crystal  space group  theory  remark  mixing energy relative to HfTiV2Ge2 and HfCoV2Ge2 in the I4mm structure [meV per atom]
orthorhombic CoGe4Hf2TiV4  Amm2  LDA  doubtful: it includes the strain energy of another functional's geometry  21.48